First-principles data

HSE06-D3(BJ)//r2SCAN+rVV10 with a CCSD(T) cluster correction gives the etch step (*O)SiF3 + FNO(g) → *ONO + SiF4(g) (FNO breaking the last Si-O back bond; once the site has reacted with 2 HF) on α-cristobalite SiO2(101) surface with a coverage of 4.9 F/nm² (in-plane cell area of 1.63 nm²) (remark: not checked against measurements) a binding energy of the reactant to the surface (negative if bound) of -0.44 eV, an overall reaction energy (isolated reactants to isolated products) of -0.04 eV, a final-state energy relative to the separated reactants (products still adsorbed) of -0.28 eV and a desorption energy E_des of the volatile product of 0.23 eV. HSE06-D3(BJ)//r2SCAN+rVV10 predicts that the etch step (*Si)SiBr3 + H2O(g) → *SiH + SiBr3(OH)(g) (H2O breaking the last Si-Si back bond) on Si(111), with one H on each top Si atom (1.15 nm² cell) (remark: not checked against measurements) has a binding energy of the reactant to the surface (negative if bound) of -0.19 eV, an overall reaction energy (isolated reactants to isolated products) of -0.13 eV, a final-state energy relative to the separated reactants (products still adsorbed) of -0.60 eV and a desorption energy E_des of the volatile product of 0.47 eV.